Simulation summary

[r2SCAN] NiTi3S6 (R-3), (11-26) surface, ending in 3 S over NiTi3: surface energy = 0.38 J/m2
[r2SCAN] Mg₂V₄O₉ (101̄) (C2/c), half a layer of O termination above half a layer of O and O: surface energy = 1.28 J/m2
[r2SCAN] Rb₇Au₅O₂ (100) (Immm), Rb₇Au₅O₂ termination above Rb₇Au₅O₂: surface energy = 0.19 J/m2
[r2SCAN] NiRhF₆ (011̄2) (R3̄), half a layer of F termination above 2 F and NiRh: surface energy = 0.46 J/m2
[r2SCAN+rVV10] TiTe₅ (041) (Cmcm), Te termination above Te, half a layer of Ti, Te, 2 Te, Te and 2 Te: surface energy = 0.25 J/m2
[r2SCAN] Ag(AsF6)F (Pnma), (001) surface, ending in 2 F over F, As (out of AsF2), F, 2 F (out of AsF2) and F (remark: The electron affinity lies outside the usual range, so it may be wrong): surface energy = 0.18 J/m2
[r2SCAN] Cu2In2O5 (Pna21), (110) surface, ending in O over Cu, InO (out of In2O) and InO3: surface energy = 1.18 J/m2
[r2SCAN] Nb5B6 (Cmmm), (021) surface, ending in half a plane of Nb over Nb, Nb and B: surface energy = 4.00 J/m2
[r2SCAN] CaPtIn₂ (100) (Cmcm), CaPtIn₂ termination above CaPtIn₂: surface energy = 1.07 J/m2
[r2SCAN] Ti4GeSi3 (P21/m), (014) surface, ending in GeSi3 over 4 Ti: surface energy = 1.47 J/m2
[r2SCAN] Gd₂GeO₅ (100) (Pnma), Ge termination above O, half a layer of O, half a layer of O and Gd: surface energy = 1.54 J/m2
[r2SCAN] Ca₃SeS₂ (101̄1) (P3̄m1), half a layer of Se termination above Ca: surface energy = 0.76 J/m2
[r2SCAN] La₂Co₂Ga₂C (201̄) (C2/m), Ga termination above Co: surface energy = 1.31 J/m2
[r2SCAN] DyMo6S8 (R-3), (01-12) surface, ending in S over half a plane of S and Mo: surface energy = 0.74 J/m2
[r2SCAN] PrCuSb₂ (100) (P4/nmm), PrCuSb₂ termination above PrCuSb₂: surface energy = 0.87 J/m2
[r2SCAN] hexagonal La₂O₃ (0001) (P3̄m1), O termination above La: surface energy = 0.80 J/m2
[r2SCAN+rVV10] VSe₄ (111̄) (C2/c), 2 Se termination above Se: surface energy = 0.17 J/m2
[r2SCAN] YMnSe₃ (001) (Pnma), Se termination above Y: surface energy = 0.33 J/m2
[r2SCAN+U] Al₂V₄O₉ (001) (C2/c), V termination above 3 O: surface energy = 1.55 J/m2
[r2SCAN] CaNiAl6 (P4/mmm), (102) surface, ending in Al over 2 Al: surface energy = 1.12 J/m2
[r2SCAN+rVV10] Y₅Sb₃ (101̄1) (P6₃/mcm), half a layer of Y termination above Sb: surface energy = 1.19 J/m2
[r2SCAN+rVV10] RbCdBr3 (Pnma), (011) surface, ending in Br over Cd: surface energy = 0.29 J/m2
[r2SCAN] MgZn₂S₃ (100) (Imm2), MgZn₂S₃ termination above MgZn₂S₃: surface energy = 0.58 J/m2
[r2SCAN] LaMgZn (101̄0) (P6̄2m), La termination above Zn: surface energy = 1.06 J/m2
[r2SCAN] clinosafflorite (CoAs₂), (010) surface, As termination above Co: surface energy = 1.36 J/m2
[r2SCAN] Cu₂TeS₃ (010) (Cc), CuS termination above S: surface energy = 0.26 J/m2
[r2SCAN] TiGa₂ (101) (I4₁/amd), Ga termination above Ga, Ga and Ti: surface energy = 1.66 J/m2
[r2SCAN] Al₂MoO₆ (100) (P4₂/mnm), 3 O termination above Al₂Mo: surface energy = 1.27 J/m2
[r2SCAN] ScAlCO (101̄1) (R3̄m), half a layer of Sc termination above O: surface energy = 2.11 J/m2
[r2SCAN] BaPd₃Sn₂ (101̄0) (P6mm), half a layer of BaPd termination above Sn: surface energy = 0.68 J/m2
[r2SCAN] chalcopyrite CdSiAs2 (I-42d), (110) surface, ending in As over CdSi: surface energy = 0.63 J/m2
[r2SCAN] Au2Al2Sn (P63/mmc), (0001) surface, ending in half a plane of Sn over Au: surface energy = 0.90 J/m2